First-principles data

We ran r2SCAN+SOC on the (110) facet of Ti<sub>2</sub>Te [I4/mmm] (thickness t = 12.3 Å) and found that its work function is 3.57 eV.
We ran PBEsol on a neutral S monovacancy (V_S) (next to 1 Al, 1 Ga and 1 In) in InGaAl₂S₆ [#15] (40-atom host supercell, chemical potentials taken from the elemental phases) and found that its defect formation energy is 1.92 eV.
When CdHg2S3 [Imm2] is calculated with MACE-MPA-0 (machine-learned potential), the shear modulus (Hill average) is 15.01 GPa, the Young's modulus (Hill average) is 40.88 GPa, the Poisson's ratio (Hill average) is 0.362, the longitudinal speed of sound in a polycrystal is 3.322 km/s, the transverse speed of sound in a polycrystal is 1.545 km/s and the elastic Debye temperature is 173.0 K.
When V<sub>7</sub>Zn [R-3m] is calculated with r2SCAN+D3(BJ)-ATM, the density of states within about 0.4 eV of the Fermi level is 1.117 states/eV per atom.